First-principles data

crystal  space group  system  method  remark  result
2H-MoSe2 (P63/mmc) with Cl on 2.08% of the Se sites (6.7×10²⁰ cm⁻³)  -  bulk layered crystal, periodic array of neutral dopants, at the undoped r2SCAN+rVV10 lattice, site symmetry 3m  r2SCAN+rVV10  not checked against measurements; the moment in the relaxation may come from a coarse k-mesh  net magnetisation per impurity atom 0.10 Bohr magnetons
pseudomorphic Au on 1L-WS₂  -  -  r2SCAN+rVV10  this method missed its lab check on wetting  per-atom energy of deposited monolayer 1 relative to the unstrained bulk metal (negative if the film wets the substrate) 1.22 eV; film growth energy per atom for monolayer 2, referenced to the relaxed bulk metal 0.15 eV; film growth energy per atom for monolayer 3, referenced to the relaxed bulk metal -0.05 eV; excess surface energy of the monolayer-covered substrate over the bare substrate, bulk-metal reference 2.25 J m⁻²; Eb per atom at 1 ML vs. free atoms (positive = bound) 2.59 eV
amorphous SiO2 with 4.1 OH per nm²  -  reaction O-H* + MoOCl4 → O-MoOCl3* + HCl at a full inhibitor layer of bis(dimethylamino)dimethylsilane (bound by SiMe2(NMe2)2 + H* → SiC4H12N* + C2H7N; 2.1 per nm²), 1.45 nm² cell, gas at 10 Pa  transition-state theory on rev-vdW-DF2//r2SCAN+rVV10  not checked against measurements; one patch of a glass that a learned potential made; the slab has a lower form; with estimated vibrations  log10(k_−1/s⁻¹) for the reverse step at 400 °C 11.0; log10 of the reactive sticking coefficient at 400 °C -9.0
Sb in place of one Rh atom 0.5 Å below the Si-terminated MnP-type RhSi(011) surface  -  axes b < a < c, Sb relaxes off the site  RPBE on rescaled rev-vdW-DF2 geometries  the same calculation in rev-vdW-DF2 missed its lab check on pure metals; metastable, as the impurity lies lower away from the site  substitution energy of Sb for Rh (Sb referenced to gas-phase SbH₃ minus 3/2 H₂, Rh to solid Rh) 0.47 eV
the aqueous cleavage of the Si-O bond of Si(OH)-O at a corner of the cage Si4O6, whose other corners bear H (a cluster model of SiO2) by HF  -  3 further explicit waters, etchant at 1 mol/L, associative path  ωB97M-V/SMD//B3LYP-D4  this method missed its lab check  gas-phase electronic component of the free-energy barrier at 25 °C -10.5 kJ/mol; implicit-solvent correction to the activation free energy at 25 °C -2.8 kJ/mol; ZPE contribution to ΔG‡ at 25 °C 4.6 kJ/mol; thermal enthalpy correction to ΔG‡ (excluding ZPE) at 25 °C 0.0 kJ/mol; −TΔS‡ at 25 °C 52.3 kJ/mol
V atom substituting for Mo in a free-standing 2H-MoS₂ monolayer at +2% biaxial strain  -  -  r2SCAN+rVV10  -  q at EF = E_VBM + Eg/2 -1 e
amorphous indium gallium zinc oxide with an atomic ratio of In:Ga:Zn = 1:1:4  -  13 O atoms (those within 4 Å of the defect) at interstitial H (charge -1; as H on metal; nearest metals Ga at 1.6 Å, Zn at 2.6 Å, Zn at 2.9 Å, Zn at 3.0 Å and Zn at 3.0 Å)  r²SCAN  not checked against measurements; a learned potential made the glass; usually not the lowest form at this charge; without the cell's charged background, about 0.2 eV higher per unit of positive charge  mean O 1s ΔBE (initial state, same atoms, defective minus defect-free) -0.05 eV
MoO₂Cl₂ adsorption on fluorinated rutile-phase SnO₂(110) (4.7 F_t and 4.7 F_br per nm²)  -  undissociated, 0.78 molecules/nm²  r2SCAN+rVV10  at best metastable, as a reacted form is lower in r2SCAN+rVV10  Bader charge on the adsorbate (net, positive for electron loss) 0.10 e; vacuum-level change caused by the adsorbate -0.34 eV
gas-phase reaction [LaPh3]2 → 2 LaPh3  -  -  PBE0-D3(BJ)  not checked against measurements  ΔH_diss at 298 K 253.5 kJ/mol; ΔS of reaction at T = 298 K and p = 1 bar 253 J/(mol K)
bare Mo(110)  -  ordered monolayer of the carboxylic acid C5H10O2 (R-COOH → RCOO* + ½ H2, R = butyl), 3.58 molecules per nm², 1 per cell  BEEF-vdW on rev-vdW-DF2 geometries  not checked against measurements; a carboxylate has bent over, and binds through its carbon too  monolayer formation energy per molecule from the uncoated substrate and the vapor (negative values favorable) -2.02 eV
tetragonal TiAl₃ (titanium trialuminide)  I4/mmm  O at an interstitial site, energetically most favorable site, gaseous O₂ as the O reservoir  r2SCAN+rVV10 on rescaled r2SCAN geometries  not checked against measurements  energy of solution ΔE_sol (ZPE not included) -2.36 eV; ZPE-corrected solution energy (ZPE from r2SCAN) -2.34 eV
the gas-phase reaction Ru(C2H5)Cp(CO)2 + cyclo[CH2SiH2CH2SiH2] → Ru(CH2SiH2CH2SiH2CH2CH3)Cp(CO)2  -  second reactant: a molecular model of a carbosilane ring of two Si; surface modeled: a low-k organosilicate  r2SCAN-D4//ωB97X-D3(BJ)  not checked against measurements  enthalpy of reaction at 298 K -83.6 kJ/mol